First-principles data

- surface reaction CH$_{2}$C(CH$_{2}$)CHO* + O* ⟶ CH$_{2}$C(CH$_{2}$)CO* + OH* on the Ru(10-11) slab: rev-vdW-DF2 (remark: not checked against measurements) ΔE of reaction with adsorbates at infinite separation 0.42 eV
- H-covered Ge(110), neutral As atom on Ge's site, 1.36 nm² cell: r²SCAN+rVV10 (remark: this method missed its lab check) segregation energy from the sixth atomic layer to the top atomic layer, negative if favourable 0.23 eV, segregation energy from the 6th to the 2nd atomic layer, negative if favorable 0.09 eV, E$_{seg}$ (layer 6 → layer 3), negative if favorable 0.03 eV, E$_{seg}$(6→4), negative = favourable 0.00 eV, segregation energy from the sixth atomic layer to the top atomic layer, with that site's H gone to the gas as ½ H2 (negative if favourable) -1.24 eV
- gaseous MnOCl⁺, sextet, rearranged, cation of: chlorooxomanganese: ωB97X-D3(BJ) (remark: a ground state's spin is unsure) distance between the manganese and oxygen atoms 1.842 Å, distance between the manganese and chlorine atoms 2.404 Å, Cl–Mn–O interatomic angle 45 °
- diamond (carbon), point defect $\mathrm{Ni_{C}}$, μ$_{tot}$(q = +1) = 1 μB, μ$_{tot}$(q = 0) = 2 μB: HISS (remark: the spin is unsure; from an extrapolated curve; such barriers missed their lab check, and real ones can be far lower) classical thermal barrier for hole capture from the 1D configuration-coordinate model, starting charge state 0 2.24 eV
- 2H-aluminum nitride, point defect $\mathrm{Pt_{Al}}$, each chemical potential set to the energy per atom of the pure element: rev-vdW-DF2 with HSE06 band edges (remark: not checked against measurements) formation energy with the Fermi level at midgap 7.80 eV, energetically most favorable charge state, Fermi level halfway between VBM and CBM 0.00 e
- amorphous oxide of In and Zn in the atomic ratio 1:5, Zn atom (bonded to 4 O; 3.87 Å from the defect) at interstitial H (charge -1; as H on metal; nearest metals Zn at 1.6 Å, Zn at 1.7 Å, Zn at 2.4 Å, Zn at 2.6 Å and Zn at 3.1 Å): HSE06 on r²SCAN geometries (remark: such values missed their lab check; a learned potential made the glass; usually not the lowest form at this charge) QCC C_Q for Zn-67 12.3 MHz
- perfect crystal of fcc Cu, T = 0 K, pulled ⊥ (210), fixed transverse lattice, no shear, minimal cell (no slip possible), σ > 0 in tension: r²SCAN σ$_{n}$ at ε = 0% 0.0 GPa, σ$_{n}$ at ε = 3% 5.9 GPa, σ$_{n}$ at ε = 6% 10.5 GPa, σ$_{n}$ at ε = 9% 14.3 GPa, σ$_{n}$ at ε = 12% 17.1 GPa, σ$_{n}$ at ε = 15% 19.2 GPa
- an isolated pair of neutral Ca and Xe atoms, lowest electronic state found, head-on collision, by centre-of-mass energy: scalar-relativistic Hartree-Fock (remark: not checked against measurements) distance of closest approach at 1000 eV 0.612 Å, distance of closest approach at 3000 eV 0.4197 Å
- decomposition of surface-bound W(CH$_{3}$)$_{2}$ to surface-bound W(CH$_{2}$)(CH$_{3}$) and hydrogen adatom on W(110): harmonic transition-state theory on optB88-vdW//rev-vdW-DF2 (remark: the same calculation in rev-vdW-DF2 missed its lab check on barriers) log10 k$_{fwd}$ (s⁻¹) at 200 °C 9.7, log10 k$_{fwd}$ (s⁻¹) at 300 °C 10.3, log10 k$_{fwd}$ (s⁻¹) at 400 °C 10.8, log10(k$_{rev}$/s⁻¹) at 300 °C, per site at unit coverages 8.6
- gas-phase conversion of Rh(CH$_{2}$CHCH$_{2}$)$_{3}$ to Rh(CH$_{2}$CHCH$_{2}$)$_{2}$(SiCl$_{3}$) via silylation by SiHCl$_{3}$ with release of CH$_{3}$CHCH$_{2}$: transition-state theory with Eckart tunneling on PBE0-D3(BJ)//ωB97X-D3(BJ) (remark: not checked against measurements) log10(k$_{∞}$/cm³ molecule⁻¹ s⁻¹) at 100 °C -17.7, log10(k$_{∞}$/cm³ molecule⁻¹ s⁻¹) at 200 °C -17.2, log10(k$_{∞}$/cm³ molecule⁻¹ s⁻¹) at 300 °C -16.9, log10(k$_{∞}$/cm³ molecule⁻¹ s⁻¹) at 400 °C -16.6
- wurtzite-type AlN containing Hf at 6.25% of cation sites and charge-balancing cation vacancies at 2.08% of cation sites, σ = 0, Al$_{44}$Hf$_{3}$N$_{48}$ SQS (one configuration), homogeneous P reversal, wurtzite → h-BN-like → inverted wurtzite: HSE06 on r²SCAN+rVV10 geometries (remark: not checked against measurements) polarization reversal barrier 175.7 meV per formula unit
- amorphous In-Ga-Zn oxide (In:Ga:Zn = 2:2:1), In atom (bonded to 5 O; to 4 O without the defect; 3.98 Å from the defect) at interstitial H (charge -1; as H on metal; nearest metals In at 1.8 Å, In at 2.1 Å, Ga at 3.3 Å, Zn at 3.4 Å and In at 3.6 Å): HSE06 on r²SCAN geometries (remark: such values missed their lab check, which had only other elements; a learned potential made the glass; usually not the lowest form at this charge; the sign means little, as η is near 1) ¹¹⁵In nuclear quadrupole coupling constant (C_Q) -358 MHz
- gas-phase reaction SbEtCl2 → SbCl2 + Et: a collision-limit estimate on ωB97M(2)//PBE0-D3(BJ) (remark: not checked against measurements) log10 k$_{∞}$ (s⁻¹), upper bound, 200 °C -7.1, log10 k$_{∞}$ (s⁻¹), upper bound, 300 °C -2.5, log10 k$_{∞}$ (s⁻¹), upper bound, 400 °C 0.8
- an extra Cu atom in amorphous Si3N4, charge +1, mean over cells: DD-PBE0 on r²SCAN geometries (remark: not checked against measurements; a learned potential made the glass; the guest binds to a flaw of the glass in some cells) ΔE‡ for 10 Å migration from the lowest-energy site 2.53 eV
- Mg adatom on free-standing graphene with a divacancy: rev-vdW-DF2 on r²SCAN+rVV10 geometries (remark: not checked against measurements; a trap on the path costs more to leave; leaving the opening costs more) energy barrier for passing through the monolayer from the landing site 0.25 eV
- beta-gallium oxide (space group No. 12), point defect $\mathrm{P_{Ga}}$, at the 4i position with 4 O nearest neighbours at 1.85 Å on average: r²SCAN r$_{min}$(P–O), charge state q = +2 1.54 Å, distance of the P atom from the lattice site, charge +2 0.04 Å
- (111) surface of silicon with one H atop every top-layer Si atom, etch step (*Si)2SiF2 + HF(g) → (*Si)SiF3 + *SiH (HF breaking the Si-Si back bond; once the site has reacted with 1 HF), simulation cell with a 1.15 nm² cross-section parallel to the surface: RPBE//r²SCAN+rVV10 (remark: r2SCAN+rVV10 missed its lab check on barriers) barrier height measured from the adsorbed state 1.46 eV, transition-state energy relative to the separated reactants 1.39 eV, activation energy of the reverse reaction 2.11 eV
- am-SiO$_{2}$ with a surface OH concentration of 4.1 per nm², C atom (in a molecule with no bond to the surface; bonded to 2 H, O and C; one of 4 alike) of intact adsorbed Si(OEt)4, at a coverage of 0.69/nm²: PBEsol ΔSCF on r²SCAN+rVV10 geometries (remark: its lab check passed, but had no case like this; one small patch, and a learned potential made the glass; the surface is metastable, as it has a lower form) binding energy E$_{b}$ of the carbon 1s level with respect to the vacuum level of the surface without adsorbates (calibrated to one measured line) 292.16 eV
- layered hexagonal (held flat) GaN with Sc on 16.7% of the cation sites, clamped to the wurtzite phase's (0001) plane at +3% biaxial strain, one quasi-random Ga40Sc8N48 cell: r²SCAN (remark: not checked against measurements) film energy relative to the wurtzite-type film 306.4 meV per formula unit
- otherwise H-covered Si(001)-2×1, reaction H* + Br* → HBr(g) (recombinative desorption) at neighbouring atoms of two dimers in one row (Si-H and Ge-Br), 2.36 nm² cell: HSE06-D3(BJ)//r²SCAN+rVV10 (remark: not checked against measurements) energy change of reaction, final state = separated products 2.93 eV
- Cu$_{2}$HfIn (space group No. 225), relaxed using the r2SCAN functional: LAK + Boltzmann transport with a constant relaxation time (remark: the same calculation in r2SCAN missed its lab check on Hall coefficients for a constant mean free path) ordinary R$_{H}$ at 295 K (low-field limit, negative if electron-like) -2.35 ×10⁻¹⁰ m³/C
- wet-etch step in which H$_{3}$PO$_{4}$ in water breaks the Ga-O bond of the Ga$_{2}$O$_{3}$ cluster model Ga(OH)F(H$_{2}$O)-OGa(OH)$_{2}$(H$_{2}$O), 1 M etchant, 3 more waters treated explicitly, bond from the metal to the incoming group forms first: r²SCAN-D4/SMD//B3LYP-D4 (remark: this method missed its lab check; includes the metal's uptake of water; the metal may hold too few waters; forms with a further bridge, which can be much lower, were left out) reactant-complex free energy at 25 °C, referenced to the free reactants -21.8 kJ mol⁻¹, Gibbs free energy difference ΔG at 25 °C of transition state 1 (Ga-O formation accompanied by H transfer) with respect to the sum of the isolated reactants -5.8 kJ mol⁻¹, Gibbs free energy of the intermediate (bond intact, new non-water ligand on the metal) relative to the separated reactants at 25 °C -62.7 kJ mol⁻¹, relative free energy of TS2 at 25 °C (Ga-O cleavage, separated reactants taken as zero) -16.3 kJ mol⁻¹, Gibbs energy ΔG of the post-reactive complex relative to the reactants at infinite separation (25 °C) -29.9 kJ mol⁻¹
- ZrRuSi (space group No. 189), relaxed using the r2SCAN functional: PBEsol + Boltzmann transport with a constant mean free path (remark: not checked against measurements) [ρ(B) − ρ(0)]/ρ(0) (orbital, B ⊥ J, mean of three axes, Bλ = 100 T nm) 1.8 %, [ρ(B) − ρ(0)]/ρ(0) (orbital, B ⊥ J, mean of three axes, Bλ = 1000 T nm) 56 %, orbital Δρ/ρ (B ∥ I, three-axis average, Bℓ = 100 T nm) 0.65 %, orbital Δρ/ρ (B ∥ I, three-axis average, Bℓ = 1000 T nm) 13 %
- OSG (SiCOH) with two methyl groups per three Si atoms (modeled as Si$_{27}$C$_{18}$O$_{45}$H$_{54}$), reaction Si-O + NH3 → Si-NH2 + H-O of one molecule with one Si-O bond, scissile bond 1.63 Å, one site picked for low product energy, Si reaction center bound to 3 O and 1 C, departing O bound to 2 Si at 138° from the scissile bond: transition-state theory on r²SCAN+rVV10 (remark: not checked against measurements; the glass is a bond-switching model; may be several orders of magnitude too high; rough, as the saddle's unstable mode wasn't resolved; no tunnelling or back reaction) common logarithm of the rate constant in s⁻¹ at T = 25 °C, given a molecule neighboring the bond 2.5, decadic logarithm of the rate in s⁻¹, normalised per bond, with the dissolved molecules in equilibrium with 1 bar of gas at 25 °C -13.0